Computed values

We ran r2SCAN, harmonic on Fr2CsH3 (space group P-3m1, trigonal) (element: H) and found that its r2SCAN-calculated lowest optical vibrational frequency at Γ (minus sign for imaginary modes) is 52 cm-1, its r2SCAN frequency of the highest-lying Γ phonon before the LO-TO correction is 481 cm-1, its lowest cell-doubling phonon frequency (r2SCAN, negative if imaginary) is 6 cm-1, its largest imaginary phonon frequency (r2SCAN, given as negative, 0 if none) is 0 cm-1, its highest r2SCAN phonon frequency is 686 cm-1 and its first moment of the normalized r2SCAN phonon density of states is 251 cm-1. We ran hybrid DFT (HSE06) on CdSnP2 (space group P-4m2) and found that its net magnetic moment μ is 0.00 Bohr magnetons per atom. We ran r2SCAN, for the best-conducting or the mean polarisation on Y3N2S (space group P-3m1, trigonal) and found that its lowest plasmon energy (best-conducting or mean polarization) is 1.86 eV. When Mg3SbAs (space group P3m1, trigonal) (temperature: 600, bands: hse06, carriers: electrons, doping: 19) is calculated with AMSET without the carriers' screening of phonons (r2SCAN's bands fitted to HSE06's, with spin-orbit coupling), the electron mobility at 600 K (AMSET) is 51 cm2/V·s, the AMSET-calculated n-type mobility at 600 K along the axis with the second-highest mobility is 52 cm2/V·s, the Fröhlich scattering fraction for electrons in the impurity-free crystal at 600 K is 84 %, the intrinsic electron–polar-phonon scattering rate at 600 K is 112.1 per ps, the AMSET carrier mobility at an n-type doping level of 10¹⁹ cm⁻³ and T = 600 K is 48 cm2/V·s and the AMSET n-type conductivity at 600 K for n = 10¹⁹ cm⁻³ is 76 S/cm. We ran r2SCAN+rVV10 on LaIr4Sn2GeSb9 (space group P1, triclinic) and found that its ΔE_f is -0.51 eV/atom. We ran DFT (r2SCAN) on Yb2HfO4 (space group Pbam) and found that its bulk modulus K is 145 GPa. When GaAl3 (space group R-3m) is calculated with DFT (r2SCAN), the ΔE_f is 0.05 eV/atom. When Cs2GeO3 (space group C2/m, monoclinic) is calculated with DFT (r2SCAN), the shear modulus μ is 9 GPa and the Young's modulus is 24 GPa. When La2Fe2Si2N (space group C2/m, monoclinic) is calculated with r2SCAN+DMFT at 600 K with a fixed double counting (remark: with mostly assumed scattering), the paramagnetic DMFT electronic thermal conductivity at 600 K is 10.7 W/(m·K). When a (031)-oriented Li6Cu2ZnGe3 surface (space group Imm2, orthorhombic) is calculated with r2SCAN+rVV10, the surface energy per unit area is 0.93 J m-2. When RaPtH3 (space group C2/c, monoclinic) is calculated with r2SCAN+rVV10, the volume is 15.8 Å^3/atom. We ran r2SCAN+rVV10 on a (110)-oriented KVCl6 surface (space group I-4, tetragonal) (remark: may be polar) and found that its surface energy per unit area is 0.19 J m-2.